Simulation summary

At the r²SCAN level, Al2Zn (space group No. 164) shows an E_f of 0.03 eV/atom.